Calculated properties

With transition-state theory with Eckart tunneling on r²SCAN-D4//ωB97X-D3(BJ), we obtain for the gas-phase protolysis Ru(CH3)Cp(CO)2 + HCOOH → Ru(HCOO)Cp(CO)2 + CH4 (remark: the same calculation in ωB97M-V missed its lab check on rates; one step's saddle wasn't found in DFT) a log10 of the rate constant in cm³ molecule⁻¹ s⁻¹ (100 °C, high-pressure limit) of -29.1, a log10 of the rate constant in cm³ molecule⁻¹ s⁻¹ (200 °C, high-pressure limit) of -26.0, a log10 of the rate constant in cm³ molecule⁻¹ s⁻¹ (300 °C, high-pressure limit) of -24.0 and a log10 of the rate constant in cm³ molecule⁻¹ s⁻¹ (400 °C, high-pressure limit) of -22.5.